DFT results

In₃Al₃P₅As in Cm was studied in PET-OMat-S (machine-learned potential) (remark: without LO-TO splitting), where its highest phonon wavenumber at q = 0 (without LO–TO splitting) equals 421 cm^-1.
Within MACE-MPA-0 (machine-learned potential), VFe₃ in I4/mmm (remark: without LO-TO splitting) is found to have a highest phonon wavenumber at q = 0 (without LO–TO splitting) of 208 cm^-1.
BaZnO₂ in Cmcm (+2% equibiaxial strain in (010)) was studied in PBEsol (remark: without LO-TO splitting), where its highest phonon wavenumber at q = 0 (without LO–TO splitting) equals 613 cm^-1.
Within MACE-MPA-0+D3(BJ) (machine-learned potential), Cu₂ZnIn₂Se₅ in Cm (remark: without LO-TO splitting) is found to have a highest phonon wavenumber at q = 0 (without LO–TO splitting) of 231 cm^-1.
PdSnSeS₂ in C2/m was studied in rev-vdW-DF2 (remark: without LO-TO splitting), where its highest phonon wavenumber at q = 0 (without LO–TO splitting) equals 344 cm^-1.
VMoGe₄ in C2/m was studied in PET-OMAD-S (machine-learned potential) (remark: without LO-TO splitting), where its highest phonon wavenumber at q = 0 (without LO–TO splitting) equals 272 cm^-1.
Within r2SCAN, Y4N2O3 in C2/m (remark: without LO-TO splitting) is found to have a highest phonon wavenumber at q = 0 (without LO–TO splitting) of 688 cm^-1.
Pd₂AuAl₃ in P4/mmm was studied in HSE06 (remark: without LO-TO splitting), where its highest phonon wavenumber at q = 0 (without LO–TO splitting) equals 315 cm^-1.
Within GFN1-xTB (tight binding), Si₂CN₄ in Aea2 (+2.4% strain along [100], no Poisson relaxation) (remark: without LO-TO splitting) is found to have a highest phonon wavenumber at q = 0 (without LO–TO splitting) of 2238 cm^-1.
Within PBEsol, HfSnSe in P4/nmm (remark: without LO-TO splitting) is found to have a highest phonon wavenumber at q = 0 (without LO–TO splitting) of 227 cm^-1.
CaLa₂Te₃ in P3̄m1 (under +1.8% shear between [0001] and [11̄00]) was studied in HSE06 (remark: without LO-TO splitting), where its highest phonon wavenumber at q = 0 (without LO–TO splitting) equals 175 cm^-1.
AgGeSb in P63mc was studied in MACE-MPA-0 (machine-learned potential) (remark: without LO-TO splitting), where its highest phonon wavenumber at q = 0 (without LO–TO splitting) equals 139 cm^-1.
Within PBEsol, Ta₂V₂CN in P3̄m1 (remark: without LO-TO splitting) is found to have a highest phonon wavenumber at q = 0 (without LO–TO splitting) of 704 cm^-1.
Hf2ZrAl3 in Cmmm (on the lattice of Hf2ZrIn3) was studied in r2SCAN (remark: without LO-TO splitting), where its highest phonon wavenumber at q = 0 (without LO–TO splitting) equals 244 cm^-1.
Within r2SCAN, HfNiP in P6̄m2 (+1.2% equibiaxial strain in (0001)) (remark: without LO-TO splitting) is found to have a highest phonon wavenumber at q = 0 (without LO–TO splitting) of 421 cm^-1.
Cd4SSeTe2 in R3m (-1% biaxial strain in the (0001) plane) was studied in HSE06 (remark: without LO-TO splitting), where its highest phonon wavenumber at q = 0 (without LO–TO splitting) equals 269 cm^-1.
CsAgPo in P4/nmm (+3% equibiaxial strain in (001)) was studied in PBEsol (remark: without LO-TO splitting), where its highest phonon wavenumber at q = 0 (without LO–TO splitting) equals 86 cm^-1.
MgTi2Cu3 in P4/mmm was studied in r2SCAN (remark: without LO-TO splitting), where its highest phonon wavenumber at q = 0 (without LO–TO splitting) equals 262 cm^-1.
Within SG4, GaAl₃P₂Bi₂ in R3m (-0.75% equibiaxial strain in (0001)) (remark: without LO-TO splitting) is found to have a highest phonon wavenumber at q = 0 (without LO–TO splitting) of 418 cm^-1.
Within r2SCAN, V₉Ti₂Re in Cmmm (+3% equibiaxial strain in (010)) (remark: without LO-TO splitting) is found to have a highest phonon wavenumber at q = 0 (without LO–TO splitting) of 267 cm^-1.
Within PET-OMat-S (machine-learned potential), Nb₂W₂TiC₅ in P3m1 (remark: without LO-TO splitting) is found to have a highest phonon wavenumber at q = 0 (without LO–TO splitting) of 709 cm^-1.
Al3P2As in P63mc was studied in r2SCAN (remark: without LO-TO splitting), where its highest phonon wavenumber at q = 0 (without LO–TO splitting) equals 478 cm^-1.
CsRb₂TaPo₄ in I4̄2m was studied in r2SCAN (remark: without LO-TO splitting), where its highest phonon wavenumber at q = 0 (without LO–TO splitting) equals 178 cm^-1.
ε-Ti₂N in P4₂/mnm (-1% equibiaxial strain in (110)) was studied in GFN1-xTB (tight binding) (remark: without LO-TO splitting), where its highest phonon wavenumber at q = 0 (without LO–TO splitting) equals 370 cm^-1.
Sc3Hf2AlRh6 in Immm (-3.6% biaxial strain in the (010) plane) was studied in MACE-MPA-0 (machine-learned potential) (remark: without LO-TO splitting), where its highest phonon wavenumber at q = 0 (without LO–TO splitting) equals 292 cm^-1.
CdMgZn₂Te₄ in I4̄ was studied in r2SCAN (remark: without LO-TO splitting), where its highest phonon wavenumber at q = 0 (without LO–TO splitting) equals 248 cm^-1.
Within PET-OMat-S (machine-learned potential), Ca₄Pd₄ZnHg in C2/m (remark: without LO-TO splitting) is found to have a highest phonon wavenumber at q = 0 (without LO–TO splitting) of 205 cm^-1.
NaTaOCl4 in C2 (-2.4% biaxial strain in the (100) plane) was studied in rVV10 (remark: without LO-TO splitting), where its highest phonon wavenumber at q = 0 (without LO–TO splitting) equals 598 cm^-1.
Al₄PAsSb₂ in P3m1 was studied in PET-OMat-S (machine-learned potential) (remark: without LO-TO splitting), where its highest phonon wavenumber at q = 0 (without LO–TO splitting) equals 410 cm^-1.
Within SevenNet-l3i5 (machine-learned potential), Zn₃Mg₂STe₄ in R3m (remark: without LO-TO splitting) is found to have a highest phonon wavenumber at q = 0 (without LO–TO splitting) of 319 cm^-1.
SiCl₄ in I4̄2m was studied in rVV10 (remark: without LO-TO splitting), where its highest phonon wavenumber at q = 0 (without LO–TO splitting) equals 554 cm^-1.
Ag₃Tl₂BiO₆ in C2/m (+1.6% equibiaxial strain in (100)) was studied in PBEsol (remark: without LO-TO splitting), where its highest phonon wavenumber at q = 0 (without LO–TO splitting) equals 519 cm^-1.